When a Ga atom (bonded to 4 O; 2.37 Å from the defect) at interstitial H (charge -1; as a hydroxyl; nearest metals Ga at 2.4 Å, In at 2.5 Å, Zn at 2.6 Å, In at 2.7 Å and Zn at 2.7 Å) in amorphous InGaZnO$_{4}$ quenched at 270 K/ps is calculated with HSE06 on r2SCAN geometries (remark: such values missed their lab check; a learned potential made the glass; it may ionize in a larger cell; metals trap two of the electrons, and in HSE06 such forms are almost never as stable as charge +1; includes a lasting rearrangement of the glass), the ⁷¹Ga quadrupole coupling constant (C_Q) is -23.4 MHz.